Bi<sub>4</sub>S<sub>3</sub>Te<sub>3</sub>, As atom occupying a S lattice site (3-fold site) in a sheet, substituted fraction x = 1/6 by revPBE+D3(BJ) (remark: doubtful: it includes the strain energy of another functional's geometry) -> ΔE<sub>sub</sub> 1.87 eV
(001)-oriented orthorhombic CoP surface, 10.9 Å thick by PBEsol -> avg. NN distance r<sub>NN</sub> 2.177 Å, distance between the top and bottom atomic planes of the slab 10.04 Å, smallest interatomic separation 2.144 Å
Fe<sub>4</sub>Pt<sub>4</sub>NiPd<sub>3</sub> (space group No. 1) by EAM (force field) -> atomic volume 13.2 Å³/atom
KNa5S6 (space group Amm2), neutral Na vacancy (site 1 of 3), 36-atom cell, from the pure elements by LDA (remark: doubtful) -> ΔE<sub>f</sub> 2.48 eV
2H-WS<sub>2</sub>, Ga atom occupying a W lattice site, biaxial ε<sub>∥</sub> = +4.5% on (0001), doping level 1/8 by PET-OMat-S (machine-learned potential) (remark: doubtful: it includes the strain energy of another functional's geometry) -> ΔE<sub>sub</sub> 3.58 eV
InGa<sub>3</sub>Te<sub>2</sub>Se<sub>2</sub> (space group No. 156), Pb atom occupying a Ga lattice site (next to 1 Ga and 3 Te), substituted fraction x = 1/12 by PBE+D3(BJ) -> length of lattice vector a 4.023 Å, c-axis length 16.41 Å, mean dopant–neighbour distance over the 4 closest atoms 2.879 Å, relative variation of the volume per atom 2.338 %
Zn<sub>2</sub>SiO<sub>4</sub> (space group No. 122), In atom occupying a Si lattice site, substituted fraction x = 1/4 by r2SCAN -> total spin moment m<sub>s</sub> of the cell 1 Bohr magnetons, highest spin moment of any atom 0.128 Bohr magnetons
InS (space group No. 194), isolated sheet, thickness of 3 layers by HSE06 -> calculated E<sub>g</sub> 2.07 eV [measured: bulk InS (orthorhombic, Pnnm): band gap 1.9 eV]
CsSnICl<sub>2</sub> (space group No. 123) by HSE06 -> calculated E<sub>g</sub> 0.98 eV
SnSiGe<sub>2</sub> (space group No. 156), Sb atom occupying a Sn lattice site, x_Sb = 25% by revTPSS (remark: doubtful) -> density of states within about 0.4 eV of the Fermi energy 0.235 states/eV per atom
HfTiO<sub>4</sub> (space group No. 7) by SevenNet-l3i5 (machine-learned potential) -> atomic volume 11.8 Å³/atom
In<sub>6</sub>Ga<sub>6</sub>S<sub>6</sub>TeSe<sub>5</sub> (space group No. 157) by LDA (remark: doubtful: it includes the strain energy of another functional's geometry) -> formation energy -0.55 eV per atom